DFT results

Crystal; Symmetry; Method; Remark; Energy of formation [eV per atom]
Lu3Sb2S; P-3m1, no. 164; HSE06; -; -1.45
RbAg2H2F; I4/mmm; rSCAN; -; -0.48
Ti4V; I4/m, no. 87; r²SCAN; -; 0.10
W2Mo2S7Se; P3m1, no. 156; PET-OMAD-S+D3(BJ) (machine-learned potential); -; -1.01
Hf2Zr2CN3; P3m1, no. 156; PBEsol; -; -1.60
In5Cl2Br3; C2/m, no. 12; PET-MAD-S 1.6 (machine-learned potential); -; -0.84
Ag2B; Pnnm; HSE06; doubtful: it relaxed to a cell whose proportions differ from the given one's by over 8%; 0.92
TiRu3Al2; Cmmm, no. 65; HSE06; -; -0.94